{"compound": "Be2Si2P3Sb", "space_group": "C2", "method": "PBEsol", "remark": "doubtful", "low-frequency dielectric constant": 12.3}
{"compound": "Mg2ScTaO6", "space_group": "R3", "method": "r2SCAN", "low-frequency dielectric constant": 17.9}
{"compound": "AgPbSeF", "space_group": "P4/nmm", "system": "-1.5% biaxial strain in the (001) plane, other dimensions held", "method": "r2SCAN", "low-frequency dielectric constant": 58.7}
{"compound": "YLuPAsO8", "space_group": "I-4m2", "system": "on the lattice of YLuVAsO8", "method": "PBEsol", "low-frequency dielectric constant": 11.4}
{"compound": "Y4Sc2WO12", "space_group": "P1", "method": "PBEsol", "low-frequency dielectric constant": 25.7}
{"compound": "K2GeCl6", "space_group": "I4/m", "system": "+1.5% shear strain between [100] and [001]", "method": "r2SCAN", "low-frequency dielectric constant": 7.0}
{"compound": "Ba3ZnO4", "space_group": "R-3c", "method": "PBEsol", "low-frequency dielectric constant": 26.2}
{"compound": "Ba2BeN2", "space_group": "I4/mmm", "system": "-0.75% uniaxial strain along [100]", "method": "PBEsol", "remark": "doubtful", "low-frequency dielectric constant": 43.6}
{"compound": "Na3TaSe2S2", "space_group": "Fmm2", "method": "PBEsol", "low-frequency dielectric constant": 6.5}
{"compound": "Cs2NaAsBr2Cl4", "space_group": "I4/mmm", "method": "r2SCAN", "low-frequency dielectric constant": 10.7}
{"compound": "CdZn6S7", "space_group": "R3m", "method": "PBEsol", "low-frequency dielectric constant": 9.2}
{"compound": "Li2Tl2STe2Se", "space_group": "C2", "method": "PBEsol", "remark": "doubtful", "low-frequency dielectric constant": 15.4}
{"compound": "SnGeS4", "space_group": "I-4", "method": "PBEsol", "low-frequency dielectric constant": 9.6}
{"compound": "Ba4SeTe3", "space_group": "Pmmm", "system": "at 3 GPa", "method": "r2SCAN", "low-frequency dielectric constant": 11.1}
{"compound": "Sr2Ca2SiGeO8", "space_group": "C2", "method": "PBEsol", "low-frequency dielectric constant": 9.4}
{"compound": "Mg2Zn3CdO6", "space_group": "P1", "method": "PBEsol", "remark": "doubtful", "low-frequency dielectric constant": 8.8}